DFT results

formula & symmetry & method & remark & alloy formation enthalpy from the I4̄m2 parent compounds NbRhPtZn and VRhPtZn [meV/atom] & ν (Hill average) & polycrystalline longitudinal sound velocity [km s⁻¹] & transverse elastic wave velocity in the polycrystal [km s⁻¹] & Debye temperature (elastic) [K] \\
\hline
NbVRh₂Pt₂Zn₂ & C222, no. 21 & PBEsol & doubtful: it relaxed to a cell whose proportions differ from the given one's by over 8% & 4.900 & 0.337 & 5.217 & 2.587 & 357.7 \\